Computed values

With MS-B86bl, we obtain for PtZrSi2(001) (Cmcm, orthorhombic) (9.8 Å film) a computed Eg of 0.00 eV.
Calculations on Zr3Ni2Ge4 (C2/m, monoclinic) with hybrid DFT (HSE06) yield a computed Eg of 0.00 eV.
Calculations on the (100) surface of Fe2Pt3 (Fdd2) (9.2 Å film) with HSEsol yield a computed Eg of 0.00 eV.
Calculations on monoclinic Bi2Rh(001) (12.3 Å film) with hybrid DFT (HSE06) yield a computed Eg of 0.00 eV. In experiments on bulk Bi2Rh (phase not stated), the band gap is 0 eV (a metal, no gap).
With hybrid DFT (HSE06), we obtain for SnGe (P63/mmc) a computed Eg of 0.00 eV.
Calculations on a two-dimensional crystal of Sn2TaS4Se2 (C2/m, monoclinic) (2 layers) with r2SCAN+D3(BJ) yield a computed Eg of 0.00 eV.
With HSEsol, we obtain for a (100)-oriented film of PdBaGe3 (about 9 Å thick, with Rh for the outermost Pd) a computed Eg of 0.00 eV.
With HSE12s, we obtain for Cu4Pt3 (C2/m, monoclinic) a computed Eg of 0.00 eV.
With vdW-DF3-opt1, we obtain for Al3FeLa3Si2 (P-62m, hexagonal) a computed Eg of 0.00 eV.
With r2SCAN+SOC, we obtain for MoTaN (R3m, rhombohedral) a computed Eg of 0.00 eV.
With hybrid DFT (HSE06), we obtain for Al4GaP4As(010) (Cm, monoclinic) (3.9 Å film) a computed Eg of 2.88 eV.
Calculations on FeSbTe(001) (P21/c, monoclinic) (5.9 Å film) with DFT (r2SCAN) yield a computed Eg of 0.00 eV.